First-principles data

| Compound | Space group | Theory | Enthalpy of formation [eV atom⁻¹] |
|---|---|---|---|
| Pb2HgSnSe4 | No. 166 | DFT-PBEsol | -0.39 |
| BaPdS2O6 | No. 15 | MACE-MPA-0 (machine-learned potential) | -1.68 |